{"compound": "La₃O₄Br", "space_group": "Cm, #8", "method": "r2SCAN", "atomic volume [Å³/atom]": 19.8}
{"compound": "Ca₃GeO", "space_group": "P6̄2c, #190", "method": "r2SCAN", "net magnetization [Bohr magnetons per atom]": 0.00}
{"compound": "Rb₂(N₃)Br", "space_group": "I4/mmm, #139", "method": "r2SCAN", "net magnetization [Bohr magnetons per atom]": 0.00}
{"compound": "KBaGeP₂", "space_group": "Fmmm, #69", "method": "HSE06", "calculated E_gap [eV]": 1.02}
{"compound": "Li₂CaCu₂As₂", "space_group": "R3̄m, #166", "method": "r2SCAN", "electron-phonon resistivity at 300 K [uOhm cm]": 65.3}
{"compound": "LiAu₂", "space_group": "I4/mmm, #139", "method": "phonons alone in PBEsol, at 300 K", "electron mean free path at room temperature [nm]": 27.7}
{"compound": "Ca₂PtBi", "space_group": "P4/mmm, #123", "method": "PBE", "atomic volume [Å³/atom]": 25.9}
{"compound": "ScIrSb", "space_group": "Pnma, #62", "method": "r2SCAN", "calculated density [g/cc]": 10.25, "energy relative to competing phases [meV atom⁻¹]": 87, "cohesive energy per atom [eV per atom]": 5.45, "N(EF) [per eV per atom]": 0.42}
{"compound": "BeB₂C₂", "space_group": "Pmmn, #59", "method": "r2SCAN", "atomic volume [Å³/atom]": 7.8}
{"compound": "NbNiB₂", "space_group": "Pnma, #62", "system": "element: Ni", "method": "r2SCAN, harmonic", "lowest zone-center optical phonon frequency from r2SCAN (imaginary modes shown as negative) [cm⁻¹]": 142, "highest optical phonon frequency at the Gamma point calculated with r2SCAN without LO/TO splitting [cm⁻¹]": 737, "lowest r2SCAN vibrational frequency among modes that double the unit cell (negative for an imaginary mode) [cm⁻¹]": 87, "wavenumber of the largest imaginary mode at the r²SCAN level (written as negative, 0 if absent) [cm⁻¹]": 0, "maximum phonon wavenumber at the r2SCAN level [cm⁻¹]": 752, "⟨ωph⟩ (r2SCAN) [cm⁻¹]": 404}
{"compound": "ScRuTe", "space_group": "F4̄3m, #216", "method": "phonons alone in r2SCAN, at 300 K", "electron mean free path at room temperature [nm]": 3.3}
{"compound": "BiO2", "space_group": "P42/mnm", "method": "r2SCAN", "net magnetization [Bohr magnetons per atom]": 0.00}
{"compound": "ScAl2N3", "space_group": "R3m", "method": "the Bethe-Salpeter equation (on r2SCAN's bands)", "lowest singlet exciton binding energy from the Bethe–Salpeter equation [eV]": 0.507, "energy of the first bright exciton relative to the lowest singlet exciton [meV]": 63, "energy difference ΔE between the first non-dark singlet state and the lowest singlet state [meV]": 63, "total oscillator strength f_tot of the first bright exciton [per nm³]": 2.08, "lowest bright exciton oscillator strength for optimally polarised light [per nm³]": 3.1, "singlet–triplet energy gap ΔEST [meV]": 80.8}
{"compound": "ZrNiAl", "space_group": "P6̄2m, #189", "method": "r2SCAN, from the optical spectrum", "Drude plasma frequency [eV]": 2.85}
{"compound": "Zr₃Cu₄Si₂", "space_group": "P6̄2m, #189", "method": "r2SCAN", "calculated density [g/cc]": 7.00, "energy relative to competing phases [meV atom⁻¹]": -13, "cohesive energy per atom [eV per atom]": 5.23, "N(EF) [per eV per atom]": 0.37}
{"compound": "Ho₂Ni₃B₆", "space_group": "Cmmm, #65", "method": "a calculation of the electrons' pair interaction (RPA screening on LDA's bands)", "dimensionless screened Coulomb repulsion μ": 0.39}